Simulation summary

Zn4Sr3Si2 in No. 12 by r²SCAN -> E_form -0.40 eV atom⁻¹
NbTi2Si2C5 in P3m1 by r²SCAN -> near-Fermi-level density of states (DOS, window half-width ≈ 0.2 eV) 0.381 states/eV per atom, isotropic shear modulus μ (Hill approximation) 75.51 GPa, aggregate Young's modulus Y (VRH) 199.9 GPa, single-crystal elastic constant C11 332.0 GPa, single-crystal elastic constant C12 117.8 GPa, single-crystal elastic constant C13 121.0 GPa
SnAgRhZr in No. 216 by MACE-MPA-0 (machine-learned potential) -> E_form -0.42 eV atom⁻¹
GaAl4N5 in I4/m by PET-MAD-S 1.6 (machine-learned potential) (remark: without LO-TO splitting) -> ω_max(Γ) 675 cm⁻¹
ordered Hg0.8Zn0.2Se0.2Te0.8 in No. 119, (001) plane strained biaxially by -2% by Stillinger-Weber (force field) -> cell volume per atom 30.9 Å3/atom
MgZr4 in No. 12 by r²SCAN -> average distance from the Mg site to its 10 nearest neighbors 3.149 angstrom
InCdPS in No. 160 by PET-OMAD-S (machine-learned potential) -> E_form -0.41 eV atom⁻¹
C2As2F12N2Te4 in No. 14 by r2SCAN+D3(BJ) (remark: without LO-TO splitting) -> ω_max(Γ) 2388 cm⁻¹
CrNb3N4 in No. 166 by SevenNet-l3i5 (machine-learned potential) (remark: without LO-TO splitting) -> ω_max(Γ) 562 cm⁻¹
InY3N2 in No. 194 by r²SCAN -> E_form -1.52 eV atom⁻¹
InS in No. 58 by PBEsol+D3(BJ) -> electron band mass 0.44 m_e; vs measured: electron mass 0.4 m_e (orthorhombic)
CO2-III, under 2 GPa pressure by LDA -> electron band mass 1.22 m_e
ordered Ta1.5Nb0.5Mo in No. 139, 67% unlike-species pairs, I4/mmm ordering by optB88-vdW -> near-Fermi-level density of states (DOS, window half-width ≈ 0.4 eV) 1.006 states/eV per atom
ZnNi3S4 in P-43m by LDA -> E_form -0.37 eV atom⁻¹
CaRb2Se2O8 in No. 166 by revTPSS -> electron band mass 0.50 m_e
Co3RuNbTa in No. 160, +2.4% (11-20) biaxial strain, out-of-plane dimension fixed by GGA-PBEsol (remark: doubtful) -> net magnetic moment μ 0.20 μB per atom